Computed values

r²SCAN+rVV10 run on SiHMe3 adsorbed on bare monoclinic HfO2(001), coverage 0.95 per nm², intact (remark: the surface is metastable, as it has a lower form; at best metastable, as a reacted form is lower in r2SCAN+rVV10) finished: net Bader charge on the adsorbate = 0.06 e, vacuum level shift on adsorption = -0.86 eV
harmonic transition-state theory on RPBE//rev-vdW-DF2 run on the reaction HCl* → Cl* + H* on Ni-terminated δ-Ni2Si(100) (axes b < a < c) precovered with 3.8 SiCl per nm², 1.05 nm² cell (remark: any barrier to entering the layer is left out) finished: log10 of the reaction probability per collision from the gas (300 °C, if the layer doesn't block it) = -2.0